## Zr₂PdNi₃Al₂ (space group P3m1, no. 156), neutral Ni_Al (next to 6 Ni), supercell size: 32 atoms, reference: pure elements
optB88-vdW results
remark: doubtful: it includes the strain energy of another functional's geometry
formation energy: 1.25 eV